Computed values

half-Heusler NiTiSi (110), 9.9 Å thick layer by GGA-PBE → surface formation energy 2.35 J/m2
NiRuSi4 (100) in No. 12, 12.5 Å thick layer by MACE-MPA-0 (machine-learned potential) → surface formation energy 1.21 J/m2
MgCdSe2 in P3m1, (11-20) surface, 8.6 Å film by PBE+D3(BJ) (remark: doubtful: it includes the strain energy of another functional's geometry) → surface formation energy 0.48 J/m2
MgO in Fm-3m, (110) surface, 13.4 Å film by rigid-ion Morse (force field) → surface formation energy 2.02 J/m2 [measured: MgO (Fm-3m): mean surface energy = 1 J/m² (298 K, in vacuum)]
Ga3P2As (100) in No. 44, 7.8 Å thick layer by GGA-PBEsol → surface formation energy 0.80 J/m2
Ag in Fm-3m, (001) surface, 4.1 Å film by GGA-PBE (remark: doubtful: it includes the strain energy of another functional's geometry) → surface formation energy 0.98 J/m2 [measured: Ag (Fm-3m): mean surface energy = 1.14 J/m² (crystal-vapour)]
GaInPAs (11-20) in No. 160, 6.1 Å thick layer by GGA-PBE (remark: doubtful: it includes the strain energy of another functional's geometry) → surface formation energy 0.51 J/m2
Na2Au in I4/mcm, (101) surface, 11.2 Å film by LDA (remark: doubtful: it includes the strain energy of another functional's geometry) → surface formation energy 0.49 J/m2